Computed values

bixbyite indium oxide (Ia-3, No. 206), point defect Ca_In, charge +1, spin 1, on the In site with 6 O at a mean 2.18 Å, about Ci symmetry, nucleus: In with 5 O at 2.08 to 2.21 Å, 2.55 Å from the atom with the most spin, mean of 2 alike; r²SCAN on HSE06 geometries (remark: a lower, rearranged state exists); quadrupolar coupling constant C_Q of ¹¹⁵In: 101 MHz; site spin magnetisation (Voronoi-cell integration): -0.006 electrons